Computed values

DFT-PBEsol predicts that the band of the antisymmetric N-C stretch of CH3 bonded to N (mixed with the rock of CH3 bonded to N; one mode per cell) at the reacting site after the step O-H* + O-Hf(C5H5)(NMe2)2* → (O)2Hf(C5H5)(NMe2)* + HNMe2 (earlier: HfCp(NMe2)3 binds at O-H and loses NMe2 as HNMe2) on amorphous SiO2 with 4.1 OH/nm² (computational cell 1.5 nm² in area) (remark: not checked against measurements; one small patch, and a learned potential made the glass; the product may have lower forms) has an out-of-plane IR intensity per cell of 0.4 km/mol.

rev-vdW-DF2 gives the band of the scissor of NH2 bonded to N (mixed with the wag of NH2 bonded to N; one mode per cell) at the reacting site after the step N-MoF5* + N2H4 → N-MoF4(NHNH2)* + HF (earlier: MoF6 binds at N-H and loses F as HF; one surface proton had also moved) on β-Si3N4(0001) with NH2 and NH coverages of 6.0 and 6.0 nm⁻² (computational cell 1.5 nm² in area) (remark: not checked against measurements; the product may have lower forms) an out-of-plane IR intensity per cell of 13 km/mol.